Within r²SCAN on HSE06 geometries, a defect pair of substitutional Se and substitutional In (SeSi–InSi) in Si (charge 0, spin 1/2, about C3v symmetry, nucleus: Si with 4 Si at 2.35 to 2.36 Å, 5.82 Å from the atom with the most spin, mean of 6 alike) (remark: probably depends on the cell's size; the isotropic part lacks core polarization) is found to have an A_iso(²⁹Si) of -19.4 MHz and an anisotropic part b of the silicon-29 hyperfine interaction (where A∥ = a + 2b) of -0.59 MHz. Nb at the Si position (NbSi) in 4H-SiC (4H polytype, charge -1, spin 1, on the quasi-cubic site of Si, about C3v symmetry, nucleus: Si with 4 C at 1.84 to 1.92 Å, 2.9 Å from the atom with the most spin, mean of 3 alike) was studied in PBEsol on HSE06 geometries (remark: the isotropic part lacks core polarization), where its A_iso(²⁹Si) equals -28.6 MHz and its anisotropic part b of the silicon-29 hyperfine interaction (where A∥ = a + 2b) equals -0.22 MHz.